Simulation summary

DFT-HSE06 run on Ga3Cu2Sc (P6/mmm) finished: volume = 15.6 Å³ per atom
mBEEF run on Cr2FePt9 (P4/mmm), neutral Pt-on-Fe antisite, 48-atom cell finished: density of states within about 0.4 eV of the Fermi level = 0.999 states/eV per atom, spin polarisation near the Fermi level = 33.69 %, net spin moment of the cell = 38.44 μB, largest spin moment on one atom = 3.581 μB
DFT-PBEsol run on MoPO4F (C2/c) finished: magnetic moment = 0.29 μB per atom
DFT-r2SCAN run on Ag2HgGeS3Se (Cm), (010) surface, 4.0 Å film finished: ionization energy = 6.10 eV
vdW-DF-cx run on ZrTi4NbN6 (P2/m) finished: density of states within about 0.4 eV of the Fermi level = 0.452 states/eV per atom
DFT-r2SCAN run on Al2In4P3As3 (Pmm2), sulfur on the phosphorus site (SP) (site 2 of 3), sublattice concentration 1/6 finished: theoretical widest gap near the Fermi level = 0.893 eV, theoretical gap between filled and empty levels = 0.000 eV
HSEsol run on CdGe2O5 (P-1), (100) face, slab thickness = 9.7 Å (remark: doubtful: it includes the strain energy of another functional's geometry) finished: surface energy = 1.19 J/m²
OFR2 run on Mo3WSe6Te2 (Pmm2), antimony on the tellurium site (SbTe), sublattice concentration 1/4 (remark: doubtful: the moment doesn't fit the electron count, so bands are partly filled on this k-mesh) finished: net spin moment of the cell = 0.873 μB, largest spin moment on one atom = 0.137 μB
DFT (LDA) run on InGa5As6 (P-4m2), Si substituting for Ga (site 3 of 3), 1 in 20 finished: theoretical gap between filled and empty levels = 0.000 eV
rVV10 run on BiAt (C2/m), lead on the bismuth site (PbBi) (5-fold site), sublattice concentration 1/12 finished: theoretical gap between filled and empty levels = 0.000 eV
DFT-PBEsol run on Ni3Co2Si10 (I4/mmm), aluminum on the silicon site (AlSi) (site 3 of 3), 5% Al-doped (remark: doubtful) finished: density of states within about 0.4 eV of the Fermi level = 0.214 states/eV per atom
optB86b-vdW run on weissbergite (TlSbS2) (P-1), Te substituting for S (site 4 of 4), 1 in 16 (remark: doubtful: it includes the strain energy of another functional's geometry) finished: substitution energy = 0.70 eV